Relaxed structures from a DFT study of interstitial Ag in Ga3AlAs4 (P-43m)

They can include metastable forms and reference structures, such as a clean host or a free molecule. Learned potentials proposed many of the starting structures, and made any amorphous part.

A periodic cell (AgAl6As24Ga18, charge +1), relaxed in r2SCAN with forces of up to 0.11 eV/Å left:
49
Lattice="-5.6712 -5.6712 5.6712 -5.6712 5.6712 5.6712 -5.6712 0 -11.3425" pbc="T T T"
As -7.092 1.418 -7.096
Ga -8.601 -2.756 -5.762
Al -5.674 0.03 -5.67
Ga -8.521 2.827 -5.691
As -9.963 -4.266 -4.262
As -7.088 -1.381 -4.257
As -9.929 1.421 -4.261
Ga -11.373 -2.839 -2.854
Ga -2.808 0.016 -2.852
Ga -11.351 2.831 -2.858
Ga -8.504 0.029 -2.841
Ga -5.58 -2.742 -2.746
As -9.87 -1.477 -1.48
As -4.193 -1.356 -1.358
As -12.76 1.398 -1.446
As -7.083 1.42 -1.417
As -9.978 4.198 -1.358
Al -11.254 -0.09 -0.089
Ga -8.498 -2.842 0.02
Al -5.682 0.021 0.018
Ga -8.478 2.829 0.014
As -9.92 -4.253 1.422
As -12.753 -1.449 1.408
As -7.088 -1.412 1.412
As -1.417 -1.415 1.417
Ag -12.745 1.414 1.411
As -9.895 1.402 1.42
As -4.255 1.427 1.414
As -7.076 4.254 1.42
Ga -11.325 -2.842 2.848
Ga -5.688 -2.85 2.813
Ga -2.825 0.019 2.811
Ga -5.67 2.83 2.834
Ga -14.265 -0.09 2.916
Ga -8.497 -0.022 2.856
As -4.312 -1.359 4.196
As -7.09 1.422 4.249
As -7.084 -4.248 4.253
As -9.919 -1.425 4.259
As -12.753 1.407 4.285
As -4.263 4.246 4.251
Al -5.684 5.654 5.65
Ga -8.505 -2.843 5.667
Al -11.322 -0.017 5.676
Al -5.695 0.019 5.682
Ga -8.49 2.816 5.689
As -7.098 -1.416 7.078
As -9.924 1.414 7.089
Ga -8.528 -0.025 8.498

A periodic cell (AgAl6As24Ga18, charge -1), relaxed in r2SCAN:
49
Lattice="-5.6712 -5.6712 5.6712 -5.6712 5.6712 5.6712 -5.6712 0 -11.3425" pbc="T T T"
Ga -8.478 -0.018 -8.512
As -7.088 1.421 -7.087
Ga -8.503 -2.791 -5.677
Al -11.34 0.007 -5.664
Al -5.668 0.009 -5.679
Ga -8.501 2.846 -5.678
As -9.912 1.42 -4.265
As -4.192 1.354 -4.251
As -10.019 -4.109 -4.154
As -7.08 -1.395 -4.247
Ga -11.262 2.986 -2.944
Ga -5.654 -2.823 -2.836
Ga -8.527 -0.016 -2.832
Ga -2.774 -0.033 -2.826
Ga -11.422 -2.667 -2.73
Ga -5.571 2.65 -2.72
As -12.663 1.547 -1.521
As -7.063 -4.236 -1.413
As -4.236 -1.427 -1.426
As -7.11 1.352 -1.37
As -9.895 4.32 -1.439
As -9.925 -1.367 -1.338
Ga -8.502 -2.853 0.011
Al -16.952 0.029 -0.017
Ag -14.176 -0.02 0.012
Al -11.399 0.021 0.018
Al -5.664 -0.038 -0.005
Ga -8.533 2.825 -0.028
As -1.411 -1.369 1.338
As -7.097 -1.421 1.414
As -4.224 1.349 1.37
As -9.953 1.427 1.411
As -7.087 4.198 1.38
As -12.63 -1.541 1.536
Ga -5.755 2.656 2.719
Ga -5.69 -2.821 2.831
Ga -14.14 0.033 2.809
Ga -8.557 -0.025 2.817
As -4.373 4.141 4.139
As -4.261 -1.396 4.244
As -7.14 1.357 4.25
As -7.06 -4.245 4.257
As -9.916 -1.466 4.282
Ga -8.48 -2.85 5.691
Al -11.342 -0.017 5.668
Ga -8.506 2.82 5.654
As -7.122 -1.35 7.103
As -9.955 1.442 7.078
Ga -8.546 0.038 8.516

A periodic cell (AgAl6As24Ga18, atomic moments summing to 0.5 μB), relaxed in r2SCAN with forces of up to 0.11 eV/Å left:
49
Lattice="-5.6712 -5.6712 5.6712 -5.6712 5.6712 5.6712 -5.6712 0 -11.3425" pbc="T T T"
Ga -8.494 -0.014 -8.513
As -7.089 1.406 -7.088
Ga -8.505 -2.79 -5.675
Al -5.667 0.004 -5.671
Ga -8.502 2.816 -5.676
As -9.916 1.406 -4.26
As -4.208 1.375 -4.258
As -10.008 -4.148 -4.17
As -7.077 -1.402 -4.248
Ga -11.266 2.948 -2.932
Ga -5.656 -2.822 -2.836
Ga -8.512 -0.012 -2.835
Ga -2.797 -0.023 -2.829
Ga -11.42 -2.711 -2.739
Ga -5.572 2.691 -2.73
As -12.678 1.511 -1.503
As -7.063 -4.232 -1.41
As -9.917 -1.385 -1.369
As -4.242 -1.419 -1.425
As -7.104 1.372 -1.382
As -9.907 4.292 -1.425
Ga -8.498 -2.842 0.008
Ag -14.177 -0.029 0.013
Al -11.351 0.019 0.019
Al -5.666 -0.031 -0.003
Ga -8.521 2.83 -0.019
As -7.093 -1.417 1.416
As -1.418 -1.387 1.366
As -9.933 1.432 1.421
As -4.23 1.372 1.379
As -7.092 4.23 1.387
As -12.646 -1.519 1.515
Ga -5.756 2.695 2.728
Ga -5.685 -2.822 2.83
Ga -14.145 0.023 2.847
Ga -8.537 -0.018 2.821
As -7.078 -4.241 4.247
As -4.262 -1.402 4.243
As -4.355 4.161 4.155
As -9.912 -1.436 4.279
As -7.126 1.377 4.254
Al -5.658 -5.648 5.652
Ga -8.488 -2.842 5.682
Al -11.341 -0.006 5.669
Al -5.669 0.004 5.668
Ga -8.509 2.83 5.656
As -7.105 -1.378 7.089
As -9.949 1.443 7.075
Ga -8.537 0.025 8.483

A periodic cell (AgAl6As24Ga18, charge +1), relaxed in r2SCAN:
49
Lattice="-5.6712 -5.6712 5.6712 -5.6712 5.6712 5.6712 -5.6712 0 -11.3425" pbc="T T T"
As -7.132 1.398 -7.11
Ga -8.558 -2.86 -5.687
Al -5.731 -0.02 -5.696
Ga -8.553 2.791 -5.691
As -9.989 -4.27 -4.285
As -7.163 -1.414 -4.283
As -9.979 1.401 -4.27
As -4.324 1.407 -4.284
Ga -11.39 -2.864 -2.852
Ga -5.741 -2.84 -2.913
Ga -8.57 -0.01 -2.858
Ga -2.814 0.062 -2.938
Ga -11.394 2.806 -2.853
Ga -5.731 2.814 -2.853
Ga -14.152 -0.11 -2.768
As -9.993 -1.416 -1.453
As -4.227 -1.361 -1.509
As -12.798 1.404 -1.419
As -7.147 1.401 -1.447
As -9.993 4.215 -1.422
Ga -8.62 -2.837 -0.033
Ag -5.743 -2.823 -0.003
Al -11.395 -0.019 -0.009
Al -5.721 0.029 -0.016
Al -0.05 -0.019 -0.024
Ga -8.55 2.812 -0.026
As -12.802 -1.46 1.379
As -1.448 -1.414 1.423
As -9.981 1.411 1.389
As -4.29 1.403 1.408
As -7.133 4.22 1.395
As -7.226 -1.343 1.482
Ga -14.312 -0.114 2.736
Ga -2.879 -0.012 2.826
Ga -5.712 2.813 2.813
Ga -5.707 -2.839 2.869
Ga -8.644 0.072 2.914
As -7.132 -4.265 4.242
As -9.983 -1.454 4.244
As -4.285 -1.42 4.25
As -12.885 1.323 4.158
As -7.115 1.408 4.25
As -4.313 4.208 4.257
Ga -8.556 -2.857 5.66
Al -11.393 -0.055 5.652
Al -5.713 -0.021 5.666
Ga -8.488 2.84 5.665
As -7.122 -1.455 7.064
As -9.89 1.325 7.136

A periodic cell (AgAl6As24Ga18, charge +1), relaxed in r2SCAN with forces of up to 0.12 eV/Å left:
49
Lattice="-5.6712 -5.6712 5.6712 -5.6712 5.6712 5.6712 -5.6712 0 -11.3425" pbc="T T T"
As -7.112 1.421 -7.102
Ga -8.523 -2.828 -5.731
Al -5.605 0.079 -5.747
Ga -8.518 2.832 -5.675
As -10.008 -4.323 -4.33
As -7.01 -1.347 -4.327
As -9.935 1.422 -4.263
Ga -11.407 -2.82 -2.85
Ag -8.502 -2.845 -2.833
Ga -2.83 -0.004 -2.84
Ga -8.503 0.054 -2.839
Ga -11.34 2.836 -2.844
Ga -5.669 2.836 -2.829
As -4.237 -1.398 -1.399
As -12.763 1.422 -1.433
As -7.074 1.423 -1.41
As -9.923 4.238 -1.415
As -10.003 -1.342 -1.347
Al -5.663 0.008 0.002
Ga -8.495 2.832 -0.002
Ga -8.494 -2.824 0.054
Al -11.409 0.078 0.077
As -9.918 -4.25 1.431
As -12.761 -1.437 1.414
As -7.07 -1.399 1.424
As -9.898 1.42 1.429
As -4.251 1.416 1.413
As -7.094 4.231 1.435
Ga -5.67 -2.833 2.834
Ga -14.176 -0.052 2.834
Ga -8.493 -0.005 2.847
Ga -2.845 -0.004 2.822
Ga -11.275 2.849 2.846
Ga -5.67 2.812 2.835
As -7.096 -4.246 4.236
As -9.905 -1.434 4.246
As -4.271 -1.396 4.245
As -4.248 4.235 4.235
As -12.673 1.346 4.331
As -7.088 1.416 4.257
Al -5.748 5.59 5.594
Ga -8.504 -2.85 5.67
Al -11.266 -0.083 5.75
Al -5.678 0.008 5.67
Ga -8.509 2.822 5.667
As -7.106 -1.399 7.068
As -9.916 1.425 7.104
As -7.106 4.234 7.096
Ga -8.51 -0.003 8.508

A periodic cell (AgAl6As24Ga18, atomic moments summing to 0.4 μB), relaxed in r2SCAN with forces of up to 0.11 eV/Å left:
49
Lattice="-5.6712 -5.6712 5.6712 -5.6712 5.6712 5.6712 -5.6712 0 -11.3425" pbc="T T T"
As -7.078 -1.409 -9.928
As -7.086 1.413 -7.097
As -9.928 4.243 -7.082
Ga -8.605 -2.761 -5.784
Al -5.68 0.015 -5.666
Ga -8.513 2.808 -5.681
As -9.956 -4.269 -4.27
As -7.089 -1.402 -4.255
As -9.933 1.41 -4.256
As -4.248 1.408 -4.255
Ga -11.366 -2.851 -2.862
Ga -11.362 2.807 -2.852
Ga -8.506 0.015 -2.838
Ga -2.793 0.028 -2.847
Ga -5.665 2.807 -2.832
Ga -5.56 -2.756 -2.734
As -9.884 -1.485 -1.472
As -12.768 1.387 -1.447
As -7.09 1.414 -1.41
As -4.19 -1.318 -1.348
As -9.986 4.165 -1.348
Al -11.265 -0.073 -0.074
Ga -8.498 -2.859 0.007
Al -5.68 0.033 0.032
Ga -8.48 2.815 0.031
As -12.754 -1.46 1.411
As -7.09 -1.415 1.403
Ag -12.763 1.423 1.426
As -9.895 1.393 1.429
As -4.25 1.445 1.411
As -7.071 4.264 1.419
Ga -5.676 -2.82 2.809
Ga -2.822 0.029 2.795
Ga -5.668 2.845 2.837
Ga -14.275 -0.096 2.925
Ga -8.489 -0.028 2.857
As -7.068 -4.232 4.246
As -9.926 -1.428 4.247
As -4.315 -1.321 4.184
As -12.75 1.397 4.282
As -7.098 1.435 4.251
Al -5.684 5.657 5.643
Ga -8.504 -2.827 5.657
Al -11.312 -0.015 5.678
Al -5.707 0.028 5.674
Ga -8.492 2.85 5.685
As -7.095 -1.414 7.075
As -9.92 1.427 7.083
Ga -8.534 -0.029 8.489

A periodic cell (AgAl6As24Ga18, charge +1), relaxed in r2SCAN with forces of up to 0.14 eV/Å left:
49
Lattice="-5.6712 -5.6712 5.6712 -5.6712 5.6712 5.6712 -5.6712 0 -11.3425" pbc="T T T"
As -7.095 1.418 -7.131
Ga -8.581 -2.933 -5.791
Al -5.68 0.006 -5.733
Ga -8.508 2.825 -5.717
As -7.156 -1.497 -4.361
As -9.939 -4.283 -4.277
As -9.934 1.426 -4.303
As -12.74 4.257 -4.271
Ga -11.349 -2.848 -2.88
Ga -8.558 0.01 -2.872
Ga -2.775 0.011 -2.858
Ga -11.338 2.827 -2.867
Ag -5.661 0.03 -2.837
As -9.944 -1.421 -1.458
As -12.742 1.386 -1.475
As -9.938 4.266 -1.461
As -4.159 -1.5 -1.37
As -7.176 1.501 -1.366
Ga -8.415 -2.76 -0.137
Al -11.347 -0.006 -0.03
Al -5.655 0.012 0
Ga -8.589 2.931 0.062
As -9.84 -4.18 1.302
As -12.767 -1.422 1.368
As -7.068 -1.416 1.386
As -9.922 1.391 1.39
As -4.232 1.424 1.387
As -7.054 4.26 1.401
Ga -11.339 -2.789 2.8
Ga -5.663 -2.843 2.796
Ga -14.172 -0.014 2.791
Ga -8.498 -0.017 2.803
Ga -2.829 -0.004 2.801
Ga -11.329 2.797 2.803
Ga -5.651 2.824 2.809
As -7.064 -4.244 4.236
As -9.903 -1.422 4.23
As -4.258 -1.416 4.202
As -12.742 1.385 4.209
As -7.057 1.384 4.205
Ga -8.488 -2.84 5.642
Al -11.321 -0.01 5.636
Al -5.659 -0.019 5.641
Al -5.667 5.653 5.634
Ga -8.41 2.728 5.726
As -7.076 -1.424 7.051
As -9.927 1.384 7.08
Ga -8.499 -0.037 8.475
As -9.923 -1.426 9.896

A periodic cell (AgAl6As24Ga18, charge +1), relaxed in r2SCAN with forces of up to 0.19 eV/Å left:
49
Lattice="-5.6712 -5.6712 5.6712 -5.6712 5.6712 5.6712 -5.6712 0 -11.3425" pbc="T T T"
As -9.887 -1.402 -7.074
As -7.086 1.422 -7.123
Al -5.751 -0.103 -5.777
Ga -8.494 -2.863 -5.683
Al -11.323 -0.001 -5.679
Ga -8.496 2.815 -5.687
Al -11.264 5.579 -5.605
As -4.335 1.325 -4.369
As -9.905 -4.26 -4.252
As -12.726 -1.409 -4.256
As -7.093 -1.45 -4.258
As -9.908 1.406 -4.272
As -12.757 4.222 -4.244
Ga -2.826 -0.051 -2.857
Ga -8.503 -0.014 -2.863
Ga -11.326 2.803 -2.852
Ga -5.727 2.834 -2.868
Ga -11.321 -2.84 -2.849
Ga -14.151 -0.012 -2.837
As -9.904 4.224 -1.453
As -15.567 -1.438 -1.437
As -9.926 -1.403 -1.433
As -4.238 -1.436 -1.426
As -12.745 1.408 -1.427
As -7.097 1.406 -1.442
Ga -8.501 -2.836 -0.067
Al -5.61 0.051 -0.075
Al -11.337 -0.001 -0.013
Ga -8.507 2.818 -0.019
As -12.764 -1.41 1.384
As -7.002 -1.371 1.364
As -9.919 1.409 1.397
As -4.242 1.41 1.413
As -7.081 4.22 1.404
Ag -8.555 -2.895 2.83
Ga -14.165 -0.01 2.825
Ga -8.493 0.041 2.834
Ga -2.821 -0.007 2.817
Ga -11.319 2.829 2.814
Ga -5.655 2.828 2.83
Ga -5.58 -2.834 2.85
As -12.745 1.414 4.225
As -6.986 -4.325 4.316
As -9.989 -1.343 4.318
As -7.06 1.417 4.253
Ga -8.482 -2.83 5.715
Al -11.405 0.067 5.741
Ga -8.485 2.824 5.658
As -9.885 1.413 7.09

A periodic cell (AgAl6As24Ga18, atomic moments summing to 0.4 μB), relaxed in r2SCAN with forces of up to 0.11 eV/Å left:
49
Lattice="-5.6712 -5.6712 5.6712 -5.6712 5.6712 5.6712 -5.6712 0 -11.3425" pbc="T T T"
As -7.083 -1.385 -9.914
Ga -8.476 0.052 -8.511
As -7.079 1.46 -7.088
As -9.869 -1.295 -7.01
Al -5.695 0.005 -5.691
Ga -8.515 2.867 -5.678
Ga -8.502 -2.799 -5.65
Al -11.362 0.054 -5.63
As -9.931 -4.22 -4.251
As -4.296 1.425 -4.263
As -9.933 1.468 -4.253
As -7.091 -1.387 -4.247
Ga -11.362 -2.797 -2.856
Ga -8.507 0.051 -2.87
Ga -5.704 2.843 -2.854
Ga -5.704 -2.843 -2.842
Ga -14.172 -0.005 -2.806
Ga -11.35 2.869 -2.826
Ga -2.941 -0.072 -2.745
As -10 -1.3 -1.482
As -7.098 1.435 -1.421
As -12.78 1.457 -1.414
As -9.938 4.267 -1.404
As -4.325 -1.48 -1.344
Ga -8.621 -2.744 -0.108
Al -16.993 0.006 0.017
Al -5.691 0.038 0.01
Al -11.387 0.051 0.01
Ga -8.523 2.829 -0.003
Ag -7.087 -4.214 1.447
As -12.776 -1.39 1.409
As -7.105 -1.376 1.419
As -9.944 1.435 1.423
As -4.263 1.43 1.425
As -7.092 4.232 1.418
Ga -14.214 -0.006 2.825
Ga -8.518 0.04 2.841
Ga -5.678 2.828 2.85
Ga -5.577 -2.726 2.948
As -9.896 -1.46 4.21
As -12.779 1.409 4.235
As -7.091 -4.251 4.294
As -7.103 1.436 4.271
Al -11.275 -0.048 5.611
Ga -8.513 -2.836 5.688
Ga -8.492 2.841 5.708
As -7.104 -1.391 7.082
As -9.905 1.421 7.11
As -9.938 -1.406 9.926

A periodic cell (AgAl6As24Ga18, atomic moments summing to 0.5 μB), relaxed in r2SCAN with forces of up to 0.16 eV/Å left:
49
Lattice="-5.6712 -5.6712 5.6712 -5.6712 5.6712 5.6712 -5.6712 0 -11.3425" pbc="T T T"
As -7.025 -1.303 -9.863
As -9.908 -1.41 -7.087
As -7.087 1.457 -7.104
As -9.913 4.236 -7.041
Ga -8.494 -2.842 -5.712
Al -11.313 -0.005 -5.651
Al -5.664 0.062 -5.69
Ga -8.488 2.83 -5.647
As -9.909 -4.227 -4.272
As -7.138 -1.347 -4.341
As -9.928 1.458 -4.237
Ga -11.331 -2.818 -2.854
Ga -5.708 -2.657 -2.899
Ga -2.852 0.044 -2.875
Ga -14.159 -0.058 -2.786
Ga -8.512 0.033 -2.849
Ga -11.272 2.939 -2.786
As -7.06 -4.204 -1.473
As -4.261 -1.296 -1.459
As -9.916 -1.392 -1.441
As -12.728 1.447 -1.448
As -7.101 1.463 -1.439
As -9.87 4.324 -1.372
Ga -8.504 -2.828 -0.056
Al -5.674 0.049 -0.054
Al -11.337 0.02 -0.022
Ga -8.499 2.856 0.002
As -7.07 -1.415 1.336
As -9.917 -4.197 1.384
As -12.754 -1.386 1.401
As -4.253 1.44 1.395
As -9.953 1.465 1.401
As -7.098 4.27 1.416
Ga -8.507 -0.05 2.741
Ga -11.347 -2.81 2.81
Ga -5.691 -2.772 2.84
Ga -14.161 0.03 2.815
Ga -5.625 2.895 2.799
Ga -2.86 0.045 2.853
As -6.945 1.323 4.116
As -7.076 -4.236 4.222
As -9.919 -1.415 4.242
Ag -9.509 1.885 4.581
Al -5.65 -5.632 5.649
Ga -8.488 -2.848 5.652
Al -11.374 -0.008 5.658
Ga -7.711 2.16 6.43
As -7.087 -1.424 7.074
As -9.992 1.338 7.206

A periodic cell (AgAl6As24Ga18, charge -1), relaxed in r2SCAN with forces of up to 0.17 eV/Å left:
49
Lattice="-5.6712 -5.6712 5.6712 -5.6712 5.6712 5.6712 -5.6712 0 -11.3425" pbc="T T T"
Ga -8.479 -0.016 -8.521
As -7.047 1.401 -7.14
Ga -8.475 -2.854 -5.742
Al -5.633 -0.021 -5.74
Ga -8.467 2.801 -5.719
As -9.879 -4.281 -4.327
As -7.106 -1.387 -4.342
As -9.896 1.392 -4.297
As -4.216 1.369 -4.318
As -12.693 4.286 -4.247
Ga -11.292 -2.871 -2.895
Ga -5.712 -2.815 -2.948
Ga -14.094 -0.069 -2.872
Ga -8.501 -0.019 -2.872
Ga -2.773 -0.031 -2.919
Ga -5.645 2.744 -2.867
Ga -11.304 2.814 -2.877
As -9.897 -1.455 -1.466
As -15.541 -1.445 -1.46
As -4.177 -1.419 -1.507
As -12.715 1.385 -1.468
As -9.889 4.228 -1.48
As -7.074 1.355 -1.448
Ga -8.468 -2.935 -0.112
Al -5.607 -0.061 -0.073
Ga -8.473 2.814 -0.056
Al -11.312 -0.03 -0.047
As -6.842 -1.702 1.152
As -9.908 1.421 1.3
As -12.706 -1.484 1.36
As -4.231 1.359 1.395
As -7.042 4.214 1.36
Ag -8.231 -0.298 2.557
Ga -14.161 -0.078 2.723
Ga -5.586 -2.935 2.784
Ga -5.628 2.815 2.8
Ga -9.655 1.177 3.958
As -12.775 1.323 4.132
As -7.046 -4.304 4.2
As -9.901 -1.566 4.216
As -4.227 -1.448 4.204
As -6.987 1.422 4.245
Ga -8.487 -2.922 5.638
Al -11.3 -0.062 5.608
Al -5.636 -0.032 5.637
Ga -8.416 2.854 5.702
As -7.042 -1.483 7.029
As -9.839 1.326 7.089
Al -11.295 -0.024 11.284

A periodic cell (AgAl6As24Ga18, charge -1), relaxed in r2SCAN with forces of up to 0.15 eV/Å left:
49
Lattice="-5.6712 -5.6712 5.6712 -5.6712 5.6712 5.6712 -5.6712 0 -11.3425" pbc="T T T"
As -7.091 1.346 -7.097
Ga -8.491 2.744 -5.699
Ga -8.593 -2.861 -5.614
Al -5.689 -0.03 -5.635
As -9.925 1.301 -4.257
As -9.996 -4.217 -4.173
As -7.121 -1.455 -4.242
As -4.294 1.395 -4.2
Ga -10.184 3.983 -3.953
Ga -11.403 -2.828 -2.782
Ga -5.708 -2.846 -2.822
Ga -8.535 -0.061 -2.808
Ga -2.873 -0.013 -2.789
Ag -11.774 2.489 -2.748
Ga -5.713 2.768 -2.749
As -9.979 -1.434 -1.359
As -4.314 -1.436 -1.402
As -7.143 1.361 -1.358
As -7.08 -4.217 -1.336
As -9.963 4.226 -1.334
As -13.023 1.154 -1.155
Al -5.717 -0.034 0.042
Al -0.035 -0.018 0.028
Ga -8.551 2.809 0.04
Ga -8.559 -2.845 0.056
Al -11.406 -0.076 0.105
As -1.569 -1.4 1.387
As -4.322 1.405 1.444
As -12.78 -1.493 1.521
As -7.14 -1.43 1.462
As -9.971 1.382 1.464
As -7.146 4.229 1.461
Ga -2.906 -0.02 2.847
Ga -5.72 -2.857 2.85
Ga -8.569 -0.032 2.886
Ga -5.768 2.774 2.859
Ga -14.176 0.046 2.954
As -4.34 4.159 4.242
As -7.121 -4.257 4.278
As -4.301 -1.456 4.263
As -9.98 -1.45 4.31
As -7.154 1.368 4.3
Ga -8.544 -2.859 5.714
Al -5.702 -0.053 5.692
Al -11.385 -0.022 5.732
Ga -8.584 2.812 5.676
As -7.14 -1.432 7.132
As -9.972 1.392 7.126
Ga -8.608 -0.078 8.557

A periodic cell (AgAl6As24Ga18, charge +1), relaxed in r2SCAN with forces of up to 0.14 eV/Å left:
49
Lattice="-5.6712 -5.6712 5.6712 -5.6712 5.6712 5.6712 -5.6712 0 -11.3425" pbc="T T T"
As -7.092 1.395 -7.088
Ga -8.506 -2.789 -5.675
Al -5.668 0.001 -5.664
Ga -8.503 2.794 -5.675
As -9.917 1.398 -4.257
As -4.223 1.394 -4.266
As -10.003 -4.174 -4.181
As -7.074 -1.412 -4.25
Ga -11.266 2.92 -2.925
Ga -5.658 -2.827 -2.836
Ga -8.495 -0.008 -2.839
Ga -2.823 -0.016 -2.833
Ga -11.42 -2.745 -2.744
Ga -5.573 2.729 -2.74
As -12.683 1.488 -1.491
As -7.066 -4.235 -1.411
As -9.903 -1.4 -1.396
As -4.248 -1.416 -1.423
As -7.099 1.39 -1.394
As -9.917 4.267 -1.41
Ga -8.493 -2.836 0.006
Ag -14.179 -0.026 0.012
Al -11.306 0.016 0.015
Al -5.668 -0.025 -0.002
Ga -8.51 2.834 -0.008
As -7.087 -1.417 1.418
As -1.431 -1.404 1.392
As -9.913 1.432 1.428
As -4.237 1.393 1.389
As -7.098 4.26 1.392
As -12.659 -1.499 1.5
Ga -5.761 2.732 2.738
Ga -5.679 -2.828 2.831
Ga -8.514 -0.015 2.824
Ga -2.841 -0.008 2.83
Ga -14.156 0.014 2.878
As -7.095 -4.242 4.237
As -4.263 -1.41 4.243
As -4.343 4.179 4.167
As -9.909 -1.408 4.274
As -7.112 1.393 4.26
Al -5.703 -5.653 5.654
Ga -8.497 -2.837 5.671
Al -11.34 0.002 5.669
Al -5.667 0.002 5.661
Ga -8.514 2.835 5.658
As -7.091 -1.404 7.074
As -9.942 1.438 7.076
Ga -8.525 0.014 8.456

A periodic cell (AgAl12As48Ga36, atomic moments summing to 0.6 μB), relaxed in r2SCAN:
97
Lattice="5.6712 11.3425 5.6712 5.6712 5.6712 -11.3425 -5.6712 11.3425 -5.6712" pbc="T T T"
As 1.318 18.548 -15.5
Ga 2.835 11.358 -14.172
Ga -0.001 14.199 -14.167
Ga 2.842 17.035 -14.136
As 4.254 12.742 -12.725
As 1.412 15.617 -12.748
As 4.222 24.085 -12.746
Al 0.004 11.358 -11.358
Ga 2.859 14.196 -11.351
Al 5.662 5.691 -11.341
Ga 2.836 8.519 -11.336
Al 5.667 11.332 -11.311
Al 0.003 17.044 -11.338
Ga 2.843 19.87 -11.33
Al 5.672 22.692 -11.336
As 1.451 12.766 -9.977
As -1.41 15.626 -9.953
As 4.229 9.948 -9.906
As 7.084 12.771 -9.924
As 4.261 15.619 -9.925
As 1.423 18.453 -9.925
As 4.261 21.287 -9.913
As 7.075 24.117 -9.916
Ga 0.109 14.254 -8.619
Ga 2.827 5.692 -8.504
Ga 0.009 8.529 -8.505
Ga 8.485 11.336 -8.504
Ga 2.832 11.375 -8.502
Ga 5.673 14.19 -8.502
Ga 2.856 17.046 -8.507
Ga 5.686 19.861 -8.502
Ga 2.842 22.703 -8.501
Ga 5.564 8.582 -8.379
As -1.321 12.869 -7.178
As 1.42 9.949 -7.089
As 4.259 12.778 -7.078
As 1.45 15.626 -7.106
As 7.09 15.615 -7.091
As 4.274 18.451 -7.083
As 1.415 21.287 -7.09
As 7.094 21.283 -7.09
As 4.253 24.123 -7.085
As 4.206 7.096 -7.038
As 7.079 9.96 -7.049
Ga 2.837 2.854 -5.675
Al 0.006 5.682 -5.67
Ag -2.837 11.334 -5.657
Al 0.011 11.353 -5.664
Ga -2.836 14.206 -5.669
Ga 2.839 14.193 -5.668
Ga 8.503 14.197 -5.664
Al 0.008 17 -5.694
Al 5.68 17.028 -5.664
Ga 2.842 19.864 -5.681
Ga 2.817 8.527 -5.642
Al 5.672 11.37 -5.648
As 1.435 7.076 -4.252
As 1.415 12.779 -4.254
As 4.261 15.613 -4.255
As 1.43 18.412 -4.294
As 7.087 18.452 -4.257
As 4.266 21.279 -4.264
As -1.317 9.851 -4.15
As 4.25 9.95 -4.246
As 7.091 12.784 -4.243
As -1.412 15.614 -4.249
As 9.927 15.614 -4.245
Ga -0.079 19.743 -2.917
Ga 2.837 22.705 -2.874
Ga -0.004 2.865 -2.833
Ga 2.861 5.668 -2.834
Ga 5.672 8.52 -2.834
Ga 2.836 11.359 -2.828
Ga 0.01 14.195 -2.83
Ga 5.672 14.19 -2.827
Ga 2.845 17.021 -2.836
Ga 0.086 8.403 -2.737
As 1.32 21.202 -1.519
As 1.416 4.278 -1.416
As 4.263 7.098 -1.413
As 1.432 9.94 -1.402
As -1.401 12.786 -1.402
As 4.256 12.774 -1.407
As 1.421 15.62 -1.415
As 7.085 15.615 -1.42
As 4.268 18.444 -1.425
Ga 2.842 8.509 0.007
Al 0.009 11.351 0.007
Al 5.675 11.353 0.004
Ga 2.84 14.193 0.005
Ga 2.837 19.822 0.003
As 4.247 9.941 1.411
As 1.423 12.775 1.414
As 7.075 12.793 1.414
As 4.251 15.625 1.415
Ga 2.842 11.358 2.843
As 4.262 12.785 4.253
